First-principles data

EAM (force field) predicts that the NiAgCu4 (10-10) surface (P-3m1, #164) (t_film = 4.5 Å) has a surface formation energy of 1.48 J/m2.

hybrid DFT (HSE06) predicts that the Cu3Au-type Pd3Sn (311) surface (t_film = 6.0 Å) has a calculated band gap of 0.00 eV.

DFT (r2SCAN) predicts that a (100) film of ScRhPtIn (thickness ~11 Å, Cd replacing the outermost In atoms) has a work function φ of 4.03 eV.

DFT (PBEsol) gives the (110) surface of Ti2TaSb (P4/mmm) (4.9 Å film) a work function φ of 4.40 eV.